First-principles data

PET-MAD-S 1.6 (machine-learned potential) predicts that the B19 TiPt(100) surface [Pmma, orthorhombic] (9.3 Å film) has a specific surface energy of 1.90 J/m^2.

LDA gives the Sn₅SSe₄(112̄0) surface [R3̄m, rhombohedral] (6.3 Å film) (remark: doubtful: it includes the strain energy of another functional's geometry) a specific surface energy of 0.67 J/m^2.

LDA predicts that the Ti₂CN(112̄0) surface [R3̄m, rhombohedral] (4.5 Å film) has a specific surface energy of 3.86 J/m^2.

PET-MAD-S 1.6+D3(BJ) (machine-learned potential) gives the chalcopyrite copper indium sulfide(110) surface [I4̄2d, tetragonal] (3.9 Å film) a specific surface energy of 0.58 J/m^2.